First-principles data

CePd2Al3In5 (No. 8) by PBEsol → mean distance from Al to its 7 nearest neighbours 2.830 Å, mean distance from In to its 7 nearest neighbours 2.891 Å